First-principles data

Crystal; Symmetry; Method; E_f [eV atom⁻¹]
La2Co4SiGeN2; Amm2; r²SCAN; -0.68